DFT results

When CoO6ReSr2 [P2_1/c, no. 14] is calculated with r²SCAN+U, the electron m* (∥ b) is 1.9 m_0, the effective mass of electrons at an angle of 8° to the crystallographic a axis is 1.9 m_0 and the effective electron mass at 8° to the ab-plane normal is 6.9 m_0.
When C13H20O5 [P2_1, no. 4] is calculated with r²SCAN+rVV10, the electron m* (∥ b) is 20 m_0 and the electron effective mass m_e* along the c direction is 26 m_0.
We ran r²SCAN+rVV10 on CaCl8Np2 [C2/m, no. 12] and found that its electron m* (∥ b) is 15 m_0.
We ran r²SCAN on BrF2Rb [P6_3/mmc, no. 194] and found that its ab-plane effective electron mass is 1.7 m_0 and its electron effective mass m_e* along the c direction is 0.78 m_0.
We ran r²SCAN+rVV10 on As2OS2 [P-1, no. 2] and found that its effective mass of electrons at an angle of 18° to the crystallographic a axis is 0.23 m_0, its conduction-band effective mass at 6° to the b direction is 2.8 m_0 and its effective electron mass at 6° to the ab-plane normal is 15 m_0.
When NiAs2O4 [P42/mbc] is calculated with r²SCAN+U, the ab-plane effective electron mass is 1.2 m_0 and the electron effective mass m_e* along the c direction is 1.1 m_0.
When RbKTl2Br4 [P2/m] is calculated with r²SCAN+rVV10, the electron effective mass m_e* along the c direction is 0.38 m_0, the electron m* (∥ b) is 0.39 m_0 and the effective electron mass along a* is 0.70 m_0.
When C10H12N2O5S [P2_1, no. 4] is calculated with r²SCAN+rVV10, the electron effective mass m_e* along the c direction is 2.1 m_0, the electron m* (∥ b) is 2.4 m_0 and the effective electron mass along a* is 30 m_0.
When Sr2BiCmO6 [P21/c] is calculated with r²SCAN, the effective electron mass at 6° to the ab-plane normal is 0.45 m_0, the electron m* (∥ b) is 0.52 m_0 and the effective mass of electrons at an angle of 6° to the crystallographic a axis is 0.60 m_0.
We ran r²SCAN on Cs2LiPO4 [Cmc21] and found that its electron m* (∥ b) is 0.40 m_0, its electron effective mass m_e* along the c direction is 0.46 m_0 and its electron effective mass along a is 0.51 m_0.
We ran r²SCAN on AgKO4S [P31c, no. 159] and found that its ab-plane effective electron mass is 0.56 m_0 and its electron effective mass m_e* along the c direction is 0.75 m_0.
We ran r²SCAN+rVV10 on C20H15BrO3S [P2_1, no. 4] and found that its electron m* (∥ b) is 28 m_0 and its electron effective mass along a direction 12° from [001] is 50 m_0.
We ran r²SCAN+rVV10 on Br4Cs2GaRb [Imma, no. 74] and found that its electron m* (∥ b) is 0.38 m_0, its electron effective mass along a is 0.67 m_0 and its electron effective mass m_e* along the c direction is 16 m_0.
When MoO5P [Pnma, no. 62] is calculated with r²SCAN+U, the electron m* (∥ b) is 1.0 m_0, the electron effective mass along a is 1.1 m_0 and the electron effective mass m_e* along the c direction is 32 m_0.
We ran r²SCAN+rVV10 on Cu(CO)(HSO4) [P2_1/c, no. 14] and found that its effective electron mass at 19° to the ab-plane normal is 3.1 m_0, its effective mass of electrons at an angle of 19° to the crystallographic a axis is 4.8 m_0 and its electron m* (∥ b) is 6.4 m_0.
We ran r²SCAN on CdMgS2 [P-4m2, no. 115] and found that its ab-plane effective electron mass is 0.25 m_0 and its electron effective mass m_e* along the c direction is 0.27 m_0.
When As2CsKMg2 [P4mm, no. 99] is calculated with r²SCAN+rVV10, the ab-plane effective electron mass is 0.19 m_0 and the electron effective mass m_e* along the c direction is 0.22 m_0.
When Ba2NaNi3O6 [C2/m, no. 12] is calculated with r²SCAN+U, the electron m* (∥ b) is 22 m_0, the effective mass of electrons at an angle of 15° to the crystallographic a axis is 26 m_0 and the effective electron mass at 15° to the ab-plane normal is 26 m_0.
We ran r²SCAN+rVV10 on C10H2Cl4F3NO2 [P-1, no. 2] and found that its effective mass of electrons at an angle of 6° to the crystallographic a axis is 11 m_0 and its effective electron mass at 15° to the ab-plane normal is 22 m_0.
We ran r²SCAN+rVV10 on Sr2AuP [P21/m] and found that its effective electron mass at 5° to the ab-plane normal is 0.15 m_0, its electron m* (∥ b) is 1.1 m_0 and its effective mass of electrons at an angle of 5° to the crystallographic a axis is 1.7 m_0.
When Br12Ca5Mg [C2/m, no. 12] is calculated with r²SCAN+rVV10, the electron effective mass along a is 0.80 m_0, the electron m* (∥ b) is 0.80 m_0 and the effective electron mass along c* is 13 m_0.
When K4Na2Pd(HIO6)2·8H2O [P-1, no. 2] is calculated with r²SCAN, the effective mass of electrons at an angle of 15° to the crystallographic a axis is 0.89 m_0, the conduction-band effective mass at 11° to the b direction is 0.94 m_0 and the effective electron mass at 12° to the ab-plane normal is 1.2 m_0.
When MgGe3Br8 [R-3m] is calculated with r²SCAN+rVV10, the ab-plane effective electron mass is 0.33 m_0 and the electron effective mass m_e* along the c direction is 3.3 m_0.
We ran r²SCAN on BiLaOZn [P4/nmm, no. 129] and found that its ab-plane effective electron mass is 0.13 m_0 and its electron effective mass m_e* along the c direction is 2.8 m_0.
When AcDy2Te6Tl3 [C2/m, no. 12] is calculated with r²SCAN+rVV10, the effective mass of electrons at an angle of 4° to the crystallographic a axis is 0.35 m_0, the electron m* (∥ b) is 0.68 m_0 and the effective electron mass at 4° to the ab-plane normal is 1.9 m_0.
When La2PdS3 [C2/c, no. 15] is calculated with r²SCAN+rVV10, the electron effective mass along a direction 11° from [001] is 0.19 m_0, the conduction-band effective mass 11° off the bc-plane normal is 0.43 m_0 and the electron m* (∥ b) is 0.76 m_0.
When BeNiO4Pd [Imma, no. 74] is calculated with r²SCAN+U, the electron effective mass along a is 0.61 m_0, the electron m* (∥ b) is 0.78 m_0 and the electron effective mass m_e* along the c direction is 0.84 m_0.
When F12K2NiPd3 [P1, no. 1] is calculated with r²SCAN+U, the electron effective mass m_e* at 17° to [10−1] is 2.8 m_0, the effective mass of electrons at an angle of 17° to the crystallographic a axis is 7.2 m_0 and the effective electron mass at 13° to the b* axis is 9.7 m_0.
We ran r²SCAN+rVV10 on CrPu2Rb3Se6 [C2/m, no. 12] and found that its electron m* (∥ b) is 1.7 m_0, its electron effective mass along a is 1.9 m_0 and its effective electron mass along c* is 9.2 m_0.
We ran r²SCAN+rVV10 on C38H34N6 [P-1] and found that its electron effective mass m_e* at 20° to [01−1] is 0.54 m_0, its electron effective mass m_e* at 19° to [1−10] is 3.7 m_0 and its electron effective mass m_e* at 13° to [111] is 10 m_0.
We ran r²SCAN+rVV10 on Cl6OsPb [C2/c, no. 15] and found that its electron m* (∥ b) is 9.3 m_0, its electron effective mass along a direction 13° from [001] is 20 m_0 and its conduction-band effective mass 13° off the bc-plane normal is 37 m_0.
When LiHgPuO5 [C2/c] is calculated with r²SCAN, the electron effective mass m_e* at 4° to [101] is 1.8 m_0 and the electron effective mass m_e* at 15° to [10−1] is 7.0 m_0.